First-principles data

aqueous-phase B–O bond scission by H2O, assisted by NH$_3$, in the B(OH)$_2$–OSi(OH)$_3$ cluster model of borosilicate glass, microsolvated by 3 extra waters, 1 mol/L etchant, associative route; ωB97M-V/C-PCM//B3LYP-D4 (remark: this method missed its lab check); activation free energy at 25 °C (largest rise from the reactants or any earlier minimum) 46.5 kJ mol⁻¹; lg(k/s⁻¹) per bond from Eyring theory at 25 °C and c(etchant) = 1 mol/L 4.6
aqueous cleavage of the Si-O bond of SiF-O at a corner of the cage Si4O6, whose other corners bear H (a cluster model of SiO2) by water, microsolvated by 3 additional waters, in pure water, associative channel; r²SCAN-D4/SMD//B3LYP-D4 (remark: this method missed its lab check); activation free energy at 25 °C (largest rise from the reactants or any earlier minimum) 28.6 kJ mol⁻¹; log10 of the per-bond transition state theory rate in s⁻¹ at 25 °C in pure H2O 7.8
the aqueous cleavage of the Si-C bond of Si(OH)3-CH2CH2SiH3 (a cluster model of SiC or SiCO) by water, 3 further explicit waters, in pure water, direct path with no adduct; ωB97M-V/C-PCM//B3LYP-D4 (remark: this method missed its lab check); activation free energy at 25 °C (largest rise from the reactants or any earlier minimum) 207.4 kJ mol⁻¹; log10 of the per-bond transition state theory rate in s⁻¹ at 25 °C in pure H2O -23.6
the aqueous cleavage of the Ga-Sb bond of Ga(OH)2(H2O)-SbH2 (a cluster model of GaSb) by water, 3 further explicit waters, in pure water, hydrolysis; PBE0-D3(BJ)/SMD//B3LYP-D4 (remark: this method missed its lab check; the metal has fewer neighbors than in many solids, so may react far more easily than its film; the metal may hold too few waters; ωB97M-V's barriers on metals are below measured ones); activation free energy at 25 °C (largest rise from the reactants or any earlier minimum) 95.0 kJ mol⁻¹; log10 of the per-bond transition state theory rate in s⁻¹ at 25 °C in pure H2O -3.8
aqueous cleavage of the Ti-N bond of Ti(OOH)(OH)2-NHTi(OH)3 (a cluster model of titanium nitride in peroxide) by HF with H3O⁺, 3 extra explicit H2O, [preassociated etchant] = 1 M, via initial coordination of the entering group to the metal; r²SCAN-D4/SMD//B3LYP-D4 (remark: this method missed its lab check; rough, as its top isn't a saddle; the metal has fewer neighbors than in many solids, so may react far more easily than its film; the metal may hold too few waters; ωB97M-V's barriers on metals are below measured ones; forms with a further bridge, which can be much lower, were left out); activation free energy at 25 °C (largest rise from the reactants or any earlier minimum) 21.2 kJ mol⁻¹; log10 of the Eyring rate constant per bond (s⁻¹) at 25 °C and 1 M preassociated etchant 9.1
Si-O bond breaking by HF(aq) in a cluster model of HSQ (SiH$_2$(OH)-OSiH$_3$), microsolvated by 3 extra waters, 1 mol/L etchant, associative route; PBE0-D3(BJ)/SMD//B3LYP-D4 (remark: this method missed its lab check); activation free energy at 25 °C (largest rise from the reactants or any earlier minimum) 44.1 kJ mol⁻¹; lg(k/s⁻¹) per bond from Eyring theory at 25 °C and c(etchant) = 1 mol/L 5.1
Ga–P bond cleavage in GaCl$_2$(H$_2$O)-PH$_2$ (a cluster model of GaP) by HCl in aqueous solution, 3 extra explicit H2O, [preassociated etchant] = 1 M, via initial coordination of the entering group to the metal; LC-ωPBE-D3(BJ)/SMD//B3LYP-D4 (remark: this method missed its lab check; the metal has fewer neighbors than in many solids, so may react far more easily than its film; the metal may hold too few waters; ωB97M-V's barriers on metals are below measured ones); activation free energy at 25 °C (largest rise from the reactants or any earlier minimum) 22.9 kJ mol⁻¹; log10 of the Eyring rate constant per bond (s⁻¹) at 25 °C and 1 M preassociated etchant 8.8
Ge–Ge oxidation in GeH$_2$(OH)–GeH$_3$ (Ge cluster model) by HO$_2$⁻(aq), one-step oxidation, [etchant] = 1 M, 3 extra explicit H2O; LC-ωPBE-D3(BJ)/SMD//B3LYP-D4 (remark: this method missed its lab check; ωB97M-V's barriers for Ge and SiGe are far above those from measured etch rates); activation free energy at 25 °C (largest rise from the reactants or any earlier minimum) 112.2 kJ mol⁻¹; lg(k/s⁻¹) per bond from Eyring theory at 25 °C and c(etchant) = 1 mol/L -6.9
Si–O bond cleavage in Si(OSiH$_3$)$_2$F-OSiH$_3$ (a cluster model of SiO$_2$) by H$_3$PO$_4$ in aqueous solution, with 3 extra explicit water molecules and 1 M etchant, via an associative route other than the lowest route identified; ωB97M-V/SMD//B3LYP-D4 (remark: this method missed its lab check); activation free energy at 25 °C (largest rise from the reactants or any earlier minimum) 68.3 kJ mol⁻¹
Si-O hydrolysis aided by H2NCH2CH2NH2 (aqueous, SiO$_2$ modeled as the cluster Si(OH)$_3$-OSiH$_3$), with 3 extra explicit water molecules and 1 M etchant, via an associative route other than the lowest route identified; ωB97M-V/SMD//B3LYP-D4 (remark: this method missed its lab check); activation free energy at 25 °C (largest rise from the reactants or any earlier minimum) 56.5 kJ mol⁻¹
HO$_2$⁻-induced Si–O scission in Si(OSiH$_3$)F$_2$-OSiH$_3$ (a cluster mimicking SiO$_2$) in aqueous medium via a pathway that preserves the reagent's O–O bond, with 3 extra explicit water molecules and 1 M etchant, via an associative route other than the lowest route identified; ωB97M-V/C-PCM//B3LYP-D4 (remark: this method missed its lab check; rough, as a constrained structure stands in for a saddle); activation free energy at 25 °C (largest rise from the reactants or any earlier minimum) 78.6 kJ mol⁻¹
the aqueous oxidation of the Ge-Si bond of Ge(OSiH3)2(SiH3)-SiH3 (a cluster model of SiGe under its native oxide) by H2O2, 3 further explicit waters, etchant at 1 mol/L, an alternative to the lowest path found, multistep oxidation; r²SCAN-D4/SMD//B3LYP-D4 (remark: this method missed its lab check; ωB97M-V's barriers for Ge and SiGe are far above those from measured etch rates); activation free energy at 25 °C (largest rise from the reactants or any earlier minimum) 67.5 kJ mol⁻¹
aqueous cleavage of the Ge-Ge bond of Ge(GeH3)(OH)2-GeH3 (a cluster model of germanium) by F⁻ with NH4⁺, 3 additional explicit water molecules, 1 M preassociated etchant, associative pathway; r²SCAN-D4/SMD//B3LYP-D4 (remark: this method missed its lab check; ωB97M-V's barriers for Ge and SiGe are far above those from measured etch rates); activation free energy at 25 °C (largest rise from the reactants or any earlier minimum) 104.4 kJ mol⁻¹; log10 of the Eyring rate constant per bond (s⁻¹) at 25 °C and 1 M preassociated etchant -5.5
Ge–Ge bond cleavage in Ge(GeH$_3$)(SiH$_3$)(OH)-GeH$_3$ (SiGe cluster model) by H2O in aqueous solution, direct pathway with no adduct intermediate, in pure water, 3 extra water molecules treated explicitly; r²SCAN-D4/SMD//B3LYP-D4 (remark: this method missed its lab check; ωB97M-V's barriers for Ge and SiGe are far above those from measured etch rates); activation free energy at 25 °C (largest rise from the reactants or any earlier minimum) 140.4 kJ mol⁻¹; log10 of the per-bond transition state theory rate in s⁻¹ at 25 °C in pure H2O -11.8
aqueous cleavage of the Hf-O bond of Hf(OH)3-OTi(OH)3 (a cluster model of doped or mixed HfO2) by HF2⁻, explicit solvation by 3 extra H2O, etchant conc. 1 M, alternate mechanism to the lowest found, via initial addition of the new ligand to the metal; ωB97M-V/C-PCM//B3LYP-D4 (remark: this method missed its lab check; the vibrations don't confirm a saddle; the metal has fewer neighbors than in many solids, so may react far more easily than its film; the metal may hold too few waters; ωB97M-V's barriers on metals are below measured ones; forms with a further bridge, which can be much lower, were left out); activation free energy at 25 °C (largest rise from the reactants or any earlier minimum) 104.8 kJ mol⁻¹
the aqueous cleavage of the Si-C bond of Si(OH)3-CH2SiH3 (a cluster model of SiC or SiCO) by acid hydrolysis with H3O⁺, 2 further explicit waters, etchant at 1 mol/L, dissociative path; ωB97M-V/SMD//B3LYP-D4 (remark: this method missed its lab check; probably too high, as the hydronium must stay beside the bond); activation free energy at 25 °C (largest rise from the reactants or any earlier minimum) 150.6 kJ mol⁻¹; lg(k/s⁻¹) per bond from Eyring theory at 25 °C and c(etchant) = 1 mol/L -13.6; dilute-limit log k at 25 °C (k = second-order Eyring rate constant per bond in M⁻¹ s⁻¹) -13.6
reaction Si(OSiH$_3$)$_2$F-OSiH$_3$ + HF + CH3COOH (aq, Si-O cleavage, SiO$_2$ cluster model), microsolvated by 3 additional H2O, c(preassociated etchant) = 1 mol/L, competing associative path, not the lowest path found; PBE0-D3(BJ)/SMD//B3LYP-D4 (remark: this method missed its lab check); activation free energy at 25 °C (largest rise from the reactants or any earlier minimum) 57.3 kJ mol⁻¹
oxidation of the Ge–H bond in the SiGe cluster model Ge(SiH$_3$)(OH)$_2$–H by HO$_2$⁻ in water, one-step oxidation, [etchant] = 1 M, 3 extra explicit H2O; ωB97M-V/C-PCM//B3LYP-D4 (remark: this method missed its lab check; probably too high, as this functional overestimates saddles with a long O-O bond; ωB97M-V's barriers for Ge and SiGe are far above those from measured etch rates); activation free energy at 25 °C (largest rise from the reactants or any earlier minimum) 94.3 kJ mol⁻¹; lg(k/s⁻¹) per bond from Eyring theory at 25 °C and c(etchant) = 1 mol/L -3.7
hydrolytic cleavage of the silicon–oxygen bond of the SiO$_2$ model compound SiF$_3$-OSiH$_3$ by H2O in an aqueous medium, 3 additional explicit water molecules, pure water, associative pathway, not the lowest one found; r²SCAN-D4/SMD//B3LYP-D4 (remark: this method missed its lab check); activation free energy at 25 °C (largest rise from the reactants or any earlier minimum) 30.5 kJ mol⁻¹
H$_3$PO$_4$-assisted hydrolysis of the Si–Si bond in the silicon cluster model SiH(SiH$_3$)$_2$-SiH$_3$ in aqueous solution, microsolvated by 3 extra waters, 1 mol/L etchant, associative route; PBE0-D3(BJ)/SMD//B3LYP-D4 (remark: this method missed its lab check); activation free energy at 25 °C (largest rise from the reactants or any earlier minimum) 161.4 kJ mol⁻¹; lg(k/s⁻¹) per bond from Eyring theory at 25 °C and c(etchant) = 1 mol/L -15.5
aqueous reaction Si(NHSiH$_3$)$_3$-NH$_2$ + H$_2$F$_3$⁻ (Si–N scission, SiN_x cluster model), microsolvated by 3 extra waters, 1 mol/L etchant, associative route; ωB97M-V/C-PCM//B3LYP-D4 (remark: this method missed its lab check; ωB97M-V's Si-N barriers are far below those from measured etch rates); activation free energy at 25 °C (largest rise from the reactants or any earlier minimum) 35.8 kJ mol⁻¹; lg(k/s⁻¹) per bond from Eyring theory at 25 °C and c(etchant) = 1 mol/L 6.5
H$_2$SO$_4$-promoted aqueous-phase hydrolysis of the Si-O linkage in the Si(OSiH$_3$)$_2$(OH)-OSiH$_3$ cluster representing SiO$_2$, microsolvated by 3 additional H2O, c(preassociated etchant) = 1 mol/L, competing associative path, not the lowest path found; ωB97M-V/SMD//B3LYP-D4 (remark: this method missed its lab check); activation free energy at 25 °C (largest rise from the reactants or any earlier minimum) 78.2 kJ mol⁻¹
aqueous cleavage of the Si-N bond of SiCl(OH)2-NHSiH3 (a cluster model of nitride with leftover Cl) by HF, microsolvated by 3 extra waters, 1 mol/L etchant, associative route; r²SCAN-D4/SMD//B3LYP-D4 (remark: this method missed its lab check; ωB97M-V's Si-N barriers are far below those from measured etch rates); activation free energy at 25 °C (largest rise from the reactants or any earlier minimum) 38.7 kJ mol⁻¹; lg(k/s⁻¹) per bond from Eyring theory at 25 °C and c(etchant) = 1 mol/L 6.0
cleavage by aqueous HF of the Si–N bond of Si(OH)$_2$-NH in cyclic Si(OH)$_2$NH(SiH$_2$NH)$_3$, a cluster model for silicon nitride, with 3 extra explicit water molecules and 1 M etchant, via an associative route other than the lowest route identified; LC-ωPBE-D3(BJ)/SMD//B3LYP-D4 (remark: this method missed its lab check; ωB97M-V's Si-N barriers are far below those from measured etch rates); activation free energy at 25 °C (largest rise from the reactants or any earlier minimum) 55.7 kJ mol⁻¹